Sr2Hg4Nb3O10 (Cmmm)
functional: r2SCAN+rVV10, from the optical spectrum
ω_p,intra: 2.70 eV

aeschynite-type CaTa₂O₆, temperature: 300
functional: HSE06
component of the lattice thermal conductivity tensor along c at room temperature (DFT-HSE06, BTE): 3.32 W m-1 K-1

sillenite-type Bi₁₂TiO₂₀, (110) face
functional: r²SCAN
surface energy σ: 0.54 J/m²

B8 BeTe
functional: r2SCAN+rVV10
ρ: 5.91 g cm⁻³
formation energy with respect to competing phases: 541 meV atom⁻¹
cohesive energy per atom: 3.12 eV atom⁻¹
density of states at the Fermi level: 0.12 per eV per atom
experiment: BeTe (F-43m): cohesive energy 661 kJ/mol (heats of formation); BeTe (zincblende, F-43m): density 5.09 g/cm³ (calculated density)

Y2WO6 (P2/c)
functional: HSE06
magnetic moment: 0.00 Bohr magnetons per atom

CaB₂O₄ (C2/c, #15)
functional: HSE06
calculated E_g^dir: 7.32 eV

YO (R3̄m, #166)
functional: r²SCAN
magnetic moment: 0.00 Bohr magnetons per atom

LiCuO₂ (Pmmm, #47)
functional: r2SCAN+U
magnetic moment: 0.00 Bohr magnetons per atom

Be₃BrCl₅ (Pna2₁, #33)
functional: HSE06+D3
magnetic moment: 0.00 Bohr magnetons per atom

Pb₄MgS₅ (I4/m, #87)
functional: r²SCAN
ρ: 6.71 g cm⁻³
formation energy with respect to competing phases: 40 meV atom⁻¹
cohesive energy per atom: 3.60 eV atom⁻¹

TlPdF₅ (P2₁2₁2₁, #19), wavelength: 193
functional: HSE06 with independent particles
linear absorption coefficient at a wavelength of 193 nm from HSE06 hybrid-functional bands: 48.75 per μm
HSE06 high-frequency dielectric constant in the independent-particle approximation: 3.67

Na2Li2Ca8BiSb3O4 (Pmmm)
functional: r2SCAN+rVV10
ρ: 4.16 g cm⁻³
formation energy with respect to competing phases: 47 meV atom⁻¹
cohesive energy per atom: 4.15 eV atom⁻¹

CaFe₃Ti₄O₁₂ (Im3̄, #204)
functional: r2SCAN+U, with HSE06's ε∞
top of the phonon spectrum at Γ with the LO–TO correction applied: 774 cm-1
largest principal refractive index: 2.40

CsGaP (P4₂/mcm, #132)
functional: HSEsol
calculated band gap: 0.98 eV

K₃MoO₄ (P1̄, #2)
functional: r2SCAN+U
bulk modulus B: 44 GPa

MgTi6N8 (Fm-3m)
functional: r²SCAN
formation energy per atom: -1.64 eV atom⁻¹